Computed values

Task: estimate the MS-B86bl result for HfPd2In (space group P4/mmm, no. 123) (ε_biax = +1.6% in the (001) plane, all other strains zero).
Answer: density of states within about 0.2 eV of the Fermi energy 0.493 states/eV per atom, Fermi-surface average of v_F 4.168 10⁵ m/s, E(ε) − E(0) 8.039 meV/atom and average in-plane stress (tensile positive) 4.398 GPa

Task: estimate the r2SCAN meta-GGA result for Ge2SnSi3C6 (space group P1).
Answer: E_form 0.5 eV/atom

Q: What does r2SCAN+rVV10 give for Ge4SiC3 (space group Pmm2, no. 25) (8 GPa)?
A: The unit-cell edge length a is 3.352 angstrom, the b is 5.886 angstrom, the length of lattice vector c is 5.883 angstrom, the density is 5.073 g/cm3, the avg. NN distance r_NN is 1.898 angstrom and the minimum first-shell distance around Si is 1.919 angstrom.

Q: What does SevenNet-0 (machine-learned potential) give for LaPtAu2 (space group C2/c, no. 15)?
A: The V/N is 22 Å³/atom.

Task: estimate the r2SCAN+D3(BJ) result for NbSn2S2Se4 (space group P3m1, no. 156) (ε_biax = +2.4% in the (0001) plane, all other strains zero).
Answer: density of states within about 0.2 eV of the Fermi energy 0.626 states/eV per atom, E(ε) − E(0) 13.90 meV/atom and average in-plane stress (tensile positive) 3.756 GPa

Q: What does r2SCAN meta-GGA give for Ti4CoNi3 (space group P-1) (P-1 order with 38% unlike pairs)?
A: The V/N is 13 Å³/atom.

Task: estimate the MACE-MPA-0 (machine-learned potential) result for SrPbOSe2 (space group Pnma, no. 62).
Answer: E_form -1.3 eV/atom

Q: What does DFT (PBEsol) give for HfVMo2N4 (space group P3m1, no. 156) (-0.5% (0001) biaxial strain)?
A: The E(ε) − E(0) is 1.023 meV/atom and the average in-plane stress (tensile positive) is -3.181 GPa.

Q: What does DFT (PBEsol) give for Pt5Ge (space group Cmmm, no. 65)?
A: The E_form is -0.2 eV/atom.

Task: estimate the GW (G₀W₀@r2SCAN) result for Cd2Hg2ZnSe3S2 (space group Cm, no. 8) (-1% (100) biaxial strain).
Answer: computed band gap 0.9 eV

When Nb (Im-3m) is measured, the longitudinal speed of sound is 4.92 km/s (polycrystal, 293 K), the transverse speed of sound is 2092 m/s, or 2.092 km/s (293 K) and the Debye temperature is 275 K (bcc, calorimetric, approximate).
Task: estimate the PET-MAD-S 1.6 (machine-learned potential) result for Nb (niobium metal) (space group Im-3m, no. 229).
Answer: isotropic aggregate V_P 3.720 km s⁻¹, transverse sound velocity v_t of the polycrystalline aggregate 0.964 km s⁻¹ and θ_D^el 124.4 K

Task: estimate the HSE06 hybrid DFT result for NaBiW2S8 (space group C2/m, no. 12).
Answer: computed band gap 0.9 eV